Computed values

Calculations on Sc3CuAl2 in P4/mmm with PBEsol (remark: without LO-TO splitting) yield a highest phonon wavenumber at q = 0 (without LO–TO splitting) of 291 cm^-1.
In experiments on WO3 (phase not stated), the Debye temperature is 380 K (1 to 55 K, calorimetric, heat capacity). With PBEsol, we obtain for WO3 in P4/nmm an elastic constant C44 of 60.78 GPa, a νH of 0.273, a longitudinal wave speed cL in a polycrystal of 6.810 km/s, a shear sound speed (polycrystalline) of 3.805 km/s and a θD from elastic constants of 524.0 K.
With r²SCAN, we obtain for Se substituting for Br (2-fold site) in KBr3 in R-3m (1 in 24) a cell length a of 5.275 angstrom, a c-axis lattice parameter of 23.41 angstrom, a mean distance between the dopant and its 2 nearest neighbours of 2.557 angstrom and a ΔV_atom/V_atom of -0.181 %.
Calculations on a 2D sheet of ordered Cd0.5Hg0.5Te in P21/c (1L) with GAM yield an electron band mass of 0.13 m₀.